| compound | space group | lab value | theory | result |
|---|---|---|---|---|
| YNi$_{2}$ | No. 63 | - | r²SCAN | total magnetic moment per atom 0.00 Bohr magnetons per atom |
| Sr8CaAu6O12 | C2/m | - | r²SCAN | density 7.13 g/cm³; cohesion energy 4.70 eV atom⁻¹ |
| Sr$_{2}$Hf$_{7}$O$_{16}$ | No. 148 | - | r²SCAN, quasi-harmonic to first order | direction-averaged linear expansion coefficient α$_{L}$(300 K) computed with the r2SCAN functional 6.9 ppm/K; mean α$_{L}$ (r²SCAN, 300–1000 K) 8.1 ppm/K; average Grüneisen parameter at 300 K (r2SCAN) 1.56; isochoric temperature derivative of pressure at 300 K from r2SCAN 4.01 MPa/K; r2SCAN lattice thermal expansion coefficient (1/a)(da/dT) at 300 K 7.0 ppm/K; α$_{b}$ (300 K, r2SCAN) 7.0 ppm/K |
| ilmenite-type sodium bismuthate | - | density = 6.5 g/cm³ (given as relative density) | r²SCAN | density 6.51 g/cm³; energy above the convex hull of competing phases -18 meV/atom; cohesion energy 3.63 eV atom⁻¹ |